{"compound": "AlBAsSb", "space_group": "R3m", "method": "SevenNet-0 (machine-learned potential)", "remark": "doubtful: it relaxed to a cell whose proportions differ from the given one's by over 8%; without LO-TO splitting", "highest phonon wavenumber at q = 0 (without LO–TO splitting) [1/cm]": 567}
{"compound": "Cd2MgTe5Zn2", "space_group": "R3m, #160", "method": "PET-OMat-S+D3(BJ) (machine-learned potential)", "remark": "without LO-TO splitting", "highest phonon wavenumber at q = 0 (without LO–TO splitting) [1/cm]": 278}
{"compound": "Cd2HgS2Te", "space_group": "P3m1, #156", "method": "DFT-PBEsol", "remark": "without LO-TO splitting", "highest phonon wavenumber at q = 0 (without LO–TO splitting) [1/cm]": 279}
{"compound": "CdZn4Te5", "space_group": "R3m", "method": "bond-order (force field)", "remark": "without LO-TO splitting", "highest phonon wavenumber at q = 0 (without LO–TO splitting) [1/cm]": 236}